Calculations on La4Ag3Si (space group P4/mmm) with r2SCAN yield an unscreened Drude ħω_p of 3.15 eV, a minimum unscreened ħω_p over polarizations of 2.24 eV, a lowest plasmon excitation energy of 11.24 eV, a solar absorptance at zero transmittance of 43 %, a T_vis of a 10 nm film of 29 % and a width of the hyperbolic region of 0.00 eV. Calculations on AgIn7 (space group #225) with r2SCAN yield an absorptive part of the interband relative permittivity at 0.5 eV of 152, an absorptive part of the interband relative permittivity at 0.75 eV of 79, an absorptive part of the interband relative permittivity at 1 eV of 57, an absorptive part of the interband relative permittivity at 1.25 eV of 55, an absorptive part of the interband relative permittivity at 1.5 eV of 34 and an absorptive part of the interband relative permittivity at 2 eV of 13. With r2SCAN+rVV10, we obtain for Ba3LaLuS6 (space group #167) a V/N of 27.9 Å3/atom. Calculations on F6NaPdRb2 (space group #139) with r2SCAN yield a 4p-projected electron count per Rb site in the occupied bands of 6.0, an occupied Rb 4p band center relative to the valence band maximum of -9.06 eV, a 4d-projected electron count per Pd site in the occupied bands of 7.9, an occupied Pd 4d band center relative to the valence band maximum of -3.20 eV, a 2p-projected electron count per F site in the occupied bands of 5.7 and an occupied F 2p band center relative to the valence band maximum of -3.64 eV. Calculations on WGa4 (space group Im-3m) with r2SCAN yield a Fermi-level density of states g(E_F) in the presence of SOC of 0.04 per eV per atom. With r2SCAN, we obtain for Ca2CuGa3 (space group #25) a width of the hyperbolic region of 0.00 eV and a mean interband ε″ (800–2500 nm) of 20. With r2SCAN, we obtain for B2MoO9Pr2 (space group #2) an n-type DOS effective mass of 15 m₀, an effective density of states at the conduction band edge at room temperature of 1.5e+21 cm^-3, an energy separation between the two lowest conduction bands of 0.03 eV, a hole effective mass of 7.1 m₀, a m*_DOS,h of 8.0 m₀ and a valence-band effective DOS at room temperature of 5.7e+20 cm^-3. With r2SCAN+rVV10, we obtain for C10H18N2O7 (space group #7) an E_hull of 168 meV per atom, an energy of cohesion of 4.52 eV/atom and a crystal density of 1.65 g/cc. Calculations on Ba6P3S (space group #14) with r2SCAN+rVV10 yield a principal component of the electric field gradient at the sulfur site of 1.94 ×10²¹ V/m², an EFG asymmetry parameter η at the S site of 0.71, a size of the S NMR quadrupolar coupling C_Q of 3.26 MHz and a highest nuclear quadrupole resonance frequency of sulfur of 1.76 MHz. Calculations on AsHfTa (space group #62) with r2SCAN yield an ε_1 at 633 nm of 5.2 and an imaginary part of the dielectric constant at a wavelength of 633 nm of 23. Calculations on DyGeSn (space group #63) with r2SCAN yield a wavelength at the reflectance minimum of 460 nm and a reflectance at the local minimum of the reflection spectrum of 47 %. With r2SCAN+rVV10, we obtain for PaPuS4Tl2 (space group #10) a magnitude of the spin contribution to the protactinium magnetic moment in the presence of SOC of 0.92 μB and a magnitude of the spin contribution to the plutonium magnetic moment in the presence of SOC of 4.73 μB. With HSE06, we obtain for YbZn2P2 (space group P-3m1) a calculated direct band gap of 1.45 eV, a calculated fundamental gap including spin–orbit effects of 0.51 eV and a calculated smallest same-k valence-to-conduction gap with SOC of 0.98 eV. Calculations on Cu2AsTeSe2 (space group Cmc21) with r2SCAN yield a calculated energy gap of 0.00 eV. Calculations on CuS4SnTl2 (space group #82) with r2SCAN+rVV10 yield a formation energy from the elements of -0.41 eV/atom. Calculations on Ir2Nd (space group #227) with r2SCAN (remark: metallic, and in good metals electrons carry most of the heat) yield a K/μ of 2.44, a longitudinal acoustic velocity of 4.44 km s⁻¹, a shear-wave speed c_s of 2.29 km s⁻¹, a mean acoustic wave velocity of 2.56 km s⁻¹, a θ_Debye of 287 K and a κ_ph,min of 0.71 W m-1 K-1. With r2SCAN+rVV10, we obtain for AgO7Se2Ta (space group #63) an effective mass of electrons in the layer plane of 1.1 m₀, an n-type DOS effective mass of 3.3 m₀, an effective density of states at the conduction band edge at room temperature of 1.5e+20 cm^-3, an energy separation between the two lowest conduction bands of 0.00 eV, a hole effective mass of 7.1 m₀ and an in-plane hole effective mass of 4.9 m₀. Calculations on CdHf2TeO8 (space group Cmmm) with r2SCAN yield a formation energy from the elements of -2.46 eV/atom. With r2SCAN + SOC, we obtain for Pa2Pb3Se8 (space group #12) a SOC-induced valence-band spin splitting of 0.00 meV, a valence-band spin-splitting coefficient α of 0.00 eV Å, a magnitude of the conduction-band spin splitting of 0.00 meV and a spin-splitting parameter α of the conduction band of 0.00 eV Å. With r2SCAN, we obtain for AgCa2In (space group #123) a d_NN(Ca–Ag) of 3.26 Å and a d_NN(Ca–In) of 3.26 Å. Calculations on ordered CdTe0.5S0.5 (space group #115) with r2SCAN+rVV10 yield a K_0 of 51 GPa. With r2SCAN+rVV10, we obtain for BiCaIn2 (space group #119) a V/N of 27.5 Å3/atom. With r2SCAN, we obtain for Ge3La2MgRh4 (space group #115) a 4s-projected electron count per Ge site in the occupied bands of 1.4, a mean energy of the filled germanium 4s states measured from the Fermi level of -9.21 eV, a 4p-projected electron count per Ge site in the occupied bands of 2.8 and a mean energy of the filled germanium 4p states measured from the Fermi level of -3.42 eV. With r2SCAN, we obtain for Cu4PdSb3Sr2 (space group #115) a V/N of 21.0 Å3/atom.